DFT results

With HISS, we obtain for a C vacancy with added 3 H near the interface of SiO2 on the polar faces of 4H-SiC (d = 3.8 Å into 4H-SiC, interface 1: SiO2/Si-face 4H-SiC(0001)) (remark: one site in one model; not checked against measurements) a passivation reaction energy (negative if exothermic) exchanging atoms with H2 molecules (Fermi level at mid-gap of 4H-SiC) of -1.07 eV.